First-principles data

At the DFT (PBEsol) level, the band of the twist of GeH2 bonded to two Si (mixed with the wag of GeH2 bonded to two Si; 2 modes per cell) at the reacting site before the step H* + H* → H2(g) (with one atom from each of two neighbouring top atoms that aren't dimerised (GeH-H and GeH-H); each site atom also has an outer H) on H-passivated Si(001)-2×1 (cell area 2.4 nm²) (remark: not checked against measurements) shows an infrared band strength per cell for out-of-plane polarisation of 0.0 km/mol. According to DFT (PBEsol), the band of the Si-O stretch of OH bonded to Si (mixed with the motion of the slab's own bonds; one mode per cell) at the reacting site after the step O-H* + GaMe3 → O-GaMe2* + CH4 on α-cristobalite SiO2(101) with 4.9 single silanols per nm² (1.6 nm² cell) (remark: not checked against measurements; the product may have lower forms) has an infrared band strength per cell for out-of-plane polarisation of 45 km/mol. According to DFT (PBEsol), the band of the Si-O stretch of O bonded to Hf and Si (one mode per cell) at the reacting site after the step O-H* + SiMe2(NMe2)2 → O-SiMe2(NMe2)* + HNMe2 on hydroxylated m-HfO2(-111) (2.3 terminal OH and 2.3 μ-OH per nm²) (cell area 1.3 nm²) (remark: not checked against measurements; the product may have lower forms; rough, from few k-points) has an infrared intensity per cell, sum of the two in-plane polarizations of 210 km/mol. At the DFT (PBEsol) level, the band of the bend of NH bonded to three Ga (2 modes per cell) at the reacting site before the step H* + H* → H2(g) (at two bonded surface atoms (Ga-H and N-H)) on otherwise clean GaN(10-10) (1.3 nm² cell) (remark: not checked against measurements) shows an infrared band strength per cell for out-of-plane polarisation of 5.6 km/mol. At the DFT (PBEsol) level, the band of the O-H stretch of weakly hydrogen-bonded OH bonded to Hf and three Mg (2 modes per cell) at the reacting site after the step O-H* + HfCl4 → O-HfCl3* + HCl on hydroxylated MgO(111), with 13.1 bridging OH per nm² (0.9 nm² cell) (remark: not checked against measurements; the product may have lower forms; rough, from few k-points) shows an infrared intensity per cell, sum of the two in-plane polarizations of 83 km/mol. At the DFT (PBEsol) level, the band of the symmetric Si-Cl stretch of Cl bonded to Si (mixed with the Si-Si stretch of SiH bonded to two Cl and Si; one mode per cell) at the reacting site after the step SiH2Cl2(g) → SiHCl2* + H* (at the two atoms of one dimer (bare Si and bare Si)) on clean Si0.5Ge0.5(001)-2×1 (cell area 2.5 nm²) (remark: not checked against measurements; the product may have lower forms) shows an infrared band strength per cell for out-of-plane polarisation of 22 km/mol. At the DFT (PBEsol) level, the band of the bend of OH bonded to two Al (mixed with the bend of OH bonded to two Al and Hf; the 2nd highest in wavenumber of 3 such; one mode per cell) at the reacting site after the step O-H* + Hf(OMe)4 → O-Hf(OMe)3* + MeOH on hydroxylated (0001) surface of α-Al2O3 at a bridging OH coverage of 15.3 nm⁻² (cell area 1.4 nm²) (remark: not checked against measurements; the product may have lower forms) shows an infrared band strength per cell for out-of-plane polarisation of 1.0 km/mol. At the DFT (PBEsol) level, the band of the antisymmetric deformation of CH3 bonded to N (12 modes per cell) at the reacting site after the step N-H* + Hf(NMe2)4 → N-Hf(NMe2)3* + HNMe2 on β-Si3N4(0001) functionalized with NH2 at 6.0/nm² and NH at 6.0/nm² (cell area 1.5 nm²) (remark: not checked against measurements; the product may have lower forms) shows an infrared band strength per cell for out-of-plane polarisation of 45 km/mol. At the DFT (PBEsol) level, the band of the S-H stretch of SH bonded to Ge (4 modes per cell) on Ge(100)-(2×1) with coadsorbed SH and H (one pair per dimer, all SH along one edge of the dimer row) (cell area 1.3 nm²) (remark: not checked against measurements; rough, from few k-points) shows an infrared intensity per cell, sum of the two in-plane polarizations of 920 km/mol. At the DFT (PBEsol) level, the band of the C-H stretch of CH2 bonded to C and N (the 2nd highest in wavenumber of 3 such; one mode per cell) at the reacting site after the step N-H* + Hf(NEtMe)4 → N-Hf(NEtMe)3* + HNEtMe on AlN(10-10), with one NH2 on each top Al and one H on each top N (0.9 nm² cell) (remark: not checked against measurements; the product may have lower forms; rough, from few k-points) shows an infrared intensity per cell, sum of the two in-plane polarizations of 3.8 km/mol.